Computed values

With DFT-PBEsol, we obtain for cubic GaIrRuHf [F-43m, #216] (on the lattice of TiRuIrGa) a calculated band gap of 0.00 eV.
With SevenNet-l3i5 (machine-learned potential), we obtain for tetragonal ordered MnAlSi0.75Ge0.25 [I4mm, #107] a shear modulus (VRH average) of 29.12 GPa, a VRH-averaged elastic modulus E of 81.70 GPa, a maximum zone-centre vibrational frequency of the computational cell of 384.0 1/cm, an E_mix (ref. MnAlGe and MnAlSi, both P4/nmm) of 4.551 meV atom⁻¹, a Poisson's ratio (Voigt–Reuss–Hill average) of 0.403 and a longitudinal sound velocity v_l (polycrystalline) of 6.173 km s⁻¹.
Calculations on tetragonal GaBP2 [P-4m2, #115] (+1% uniaxial strain along [001], other dimensions held) with DFT-HSE06 yield a calculated band gap of 1.16 eV.
With SevenNet-l3i5 (machine-learned potential), we obtain for rhombohedral Ga2CaP2O7 [R32, #155] a volume of 15.2 Å³/atom.
Calculations on rhombohedral CuCNTe [R3m, #160] with DFT-HSE06 yield a calculated band gap of 2.41 eV.
With optB88-vdW, we obtain for cubic Ni3VSe4 [P-43m, #215] a volume of 20.1 Å³/atom.
Calculations on orthorhombic ordered Sn0.5Ge0.25Si0.25 [Pmm2, #25] (-2.25% uniaxial strain along [010]) with BLYP yield a volume of 30.6 Å³/atom.
With DFT-r2SCAN, we obtain for hexagonal SnTi2 [P6_3/mmc, #194] an a-axis length of 4.734 Å, a unit-cell edge length c of 5.624 Å, a density of 6.525 g cm⁻³ and a ⟨d_NN⟩ of 2.759 Å. Measurements on it find a = 4.65 Å (hP6).
With DFT-r2SCAN, we obtain for tetragonal ordered Mg0.25Zn0.75O [I4/mmm, #139] an a-axis length of 4.254 Å, a unit-cell edge length c of 8.537 Å, a density of 6.113 g cm⁻³ and a ⟨d_NN⟩ of 2.117 Å.
Calculations on Ag2HgGeSe4 [I-4] with DFT-r2SCAN yield a volume of 26.6 Å³/atom.
Calculations on Pd2PtIn3 [P-3m1] with rev-vdW-DF2 yield an electronic density of states near the Fermi level (within about 0.2 eV) of 0.396 states/eV per atom.
Calculations on orthorhombic Zn4Au3NiSr2 [Amm2, #38] with DFT-HSE06 yield a calculated band gap of 0.00 eV.
Calculations on hexagonal Cr3Ta4 [P6/mmm, #191] (+3.6% uniaxial strain along [0001]) with DFT-PBEsol yield a lowest optical phonon frequency at Γ (imaginary shown as negative) of 103.8 1/cm.
Calculations on rhombohedral YCsSeTe [R3m, #160] with DFT (LDA) yield a calculated minimum direct band gap of 1.780 eV.
Calculations on monoclinic Pb3V2NbMg6 [C2/m, #12] with DFT-r2SCAN (remark: without LO-TO splitting) yield a maximum zone-center phonon frequency (no LO-TO splitting) of 277 1/cm.
Calculations on rhombohedral Cd2Ir3Zr2 [R-3m, #166] (-1.2% uniaxial strain along [1-100]) with DFT-r2SCAN yield a volume of 18.8 Å³/atom.